DFT results

trigonal yttrium oxyfluoride, substitutional Zr impurity at the Y site | r²SCAN (remark: this charge state isn't settled) | nearest-neighbour distance d_NN of Zr (neighbour: O), charge -1 2.09 Å | off-center displacement of Zr (charge state -1) 0.31 Å | nearest-neighbour distance d_NN of Zr (neighbour: O), charge -3 2.09 Å | off-center displacement of Zr (charge state -3) 0.32 Å
m-hafnia, substitutional Zr impurity at the Hf site | DD-RSH-CAM (remark: this charge state isn't settled) | nearest-neighbour distance d_NN of Zr (neighbour: O), charge +2 2.04 Å | off-center displacement of Zr (charge state +2) 0.21 Å | nearest-neighbour distance d_NN of Zr (neighbour: O), charge 0 2.03 Å | off-center displacement of Zr (charge state 0) 0.01 Å | nearest-neighbour distance d_NN of Zr (neighbour: O), charge -1 2.11 Å | off-center displacement of Zr (charge state -1) 0.07 Å